{"formula": "Sc2Pt3Al", "sg": "R-3m", "xc": "WC", "D(E) averaged from about 0.4 eV below to about 0.4 eV above EF [states/eV per atom]": 0.589}